First-principles data

an O vacancy with added N near the interface of amorphous ZrO2 on amorphous Al2O3, 0.1 Å into the amorphous Al2O3 from interface 1 / HISS (remark: one site in one model; includes a wider rearrangement of the stack; a lower structure may be missing; the passivant doesn't stay bonded at the defect; an unsure charge correction; its depth differs with its charge; not checked against measurements) / binding energy (positive if bound) relative to a free N atom (Fermi level at the VBM of amorphous ZrO2): 6.23 eV